First-principles data

SiO$_{2}$/Si(110) interface with a nearby oxygen vacancy, interface 1, depth 2.4 Å into a-SiO$_{2}$, 2 silicon neighbors
functional: DFT-HSE06
remark: one site in one model; shallow levels aren't counted
charge state stable for all Fermi levels in the Si band gap: 0.00 e